Calculated properties

When LaTaO4 in Cmc21 (carriers: electrons) is calculated with HSE06 without spin-orbit coupling, over all directions, the mean electron mass is 1.50 m_e.
We ran r2SCAN+U on ScCrB2O6 in No. 148 and found that its calculated band gap is 3.1 eV.
We ran the Bethe-Salpeter equation for an X-ray absorption spectrum (on r2SCAN's bands) on the potassium zinc beryllium fluoride KZnBe3F9 in No. 188 and found that its cross-section at the first peak of the Be K edge by the Bethe-Salpeter equation is 9.50 Mb.
We ran PBEsol on Hf3Co2In3 in P-62m and found that its net moment is 0.0 μB/atom.
We ran r2SCAN on CuGePS in No. 160 and found that its free path beyond which half of the heat is carried at 300 K by the Boltzmann equation in r2SCAN is 177.3 nm, its share of the heat-carrying phonons' scattering that is by four-phonon collisions at 300 K by the Boltzmann equation in r2SCAN is 12.0 % and its rise in the lattice thermal conductivity in r2SCAN at 300 K with one isotope of each element is 3.41 %.
When intermetallic Hf6CoBi2 in No. 189 is calculated with r2SCAN, the shear modulus is 67 GPa and the Young's modulus is 169 GPa.
When the (110) surface of Al2BiAs in I-42d is calculated with r2SCAN+rVV10, the surface energy is 0.7 J/m2.
We ran Boltzmann equation in r2SCAN+rVV10 on InAsSe in No. 62 and found that its share of the lattice thermal conductivity that is tunnelling between modes at 300 K by the Boltzmann equation in r2SCAN is 1.54 %, its ratio of the best direction's lattice thermal conductivity to the worst's at 300 K by the Boltzmann equation in r2SCAN is 11.68, its lattice thermal conductivity in its worst direction at 300 K by the Boltzmann equation in r2SCAN is 0.92 W/(m K), its mean width of the phonons, as a share of their frequency, at 300 K by the Boltzmann equation in r2SCAN is 1.40 %, its mean lattice thermal conductivity at 300 K by the Boltzmann equation in r2SCAN is 5.29 W/(m K) and its mean lattice thermal conductivity in r2SCAN with dispersion forces at 300 K in grains of 20 nm is 1.8 W/(m K).
When the (101) facet of intermetallic SrPd2Zn2 in No. 139 is calculated with r2SCAN, the work function is 2.9 eV.
When the cobalt scandium telluride CoScTe in No. 216 is calculated with r2SCAN+rVV10, the energy of formation is -0.8 eV/atom.
We ran Boltzmann equation in r2SCAN+rVV10 on the tin telluride Sn2Te5 in No. 166 (temperature: 300) (remark: without scattering by electrons; metallic, and in good metals electrons carry most of the heat; the lattice part leaves out scattering by electrons, so may be too high) and found that its mean lattice thermal conductivity in r2SCAN at 300 K is 0.70 W/(m K).
We ran r2SCAN on the calcium cadmium oxide CaCd2O3 in No. 63 and found that its net moment is 0.0 μB/atom.
When Sr2Pd3Tl5 in Cmc21 is calculated with r2SCAN, the energy of formation is -0.4 eV/atom.
We ran r2SCAN on K3BP2 in No. 15 and found that its energy of formation is -0.6 eV/atom.
We ran r2SCAN on CoPtSn4 in P4/mmm and found that its bulk modulus is 106 GPa.
We ran linear response in r2SCAN on intermetallic Sr2Ni3 in No. 64 and found that its electron-phonon coupling λ in r2SCAN, with any correction for spin-orbit coupling is 0.14.
We ran Ziman's formula (on r2SCAN's electron-phonon coupling, with PBEsol's spin-orbit correction) on Sc5Si2Bi2 in Cmce and found that its rise of the phonon-limited resistivity with temperature at 300 K in r2SCAN, with any correction for spin-orbit coupling is 0.379 % per K.
We ran r2SCAN+rVV10 on Ba5In4Bi5 in P4nc and found that its density is 7.15 g/cm³, its energy above competing phases is 9 meV/atom, its cohesive energy is 3.31 eV/atom and its states at Fermi level is 0.61 per eV per atom.
When intermetallic Ta3Nb3Sn2 in No. 155 is calculated with r2SCAN, the energy of formation is -0.2 eV/atom.
When the (110) surface of Tl2Cu2SnTe4 in Fmm2 is calculated with r2SCAN, the ionization energy is 5.1 eV.
We ran r2SCAN on the (010) facet of zirconium nickel carbide Zr3NiC in No. 63 (no spin) and found that its work function is 3.7 eV.
When the indium gallium selenide InGaSe3 in No. 169 is calculated with HSE06, the calculated least direct gap is 2.33 eV.
We ran r2SCAN+rVV10 on the magnesium mercury selenide MgHgSe2 in No. 115 and found that its shear modulus is 14 GPa and its Young's modulus is 40 GPa.
We ran r2SCAN on MgRhP in P213 and found that its net moment is 0.0 μB/atom.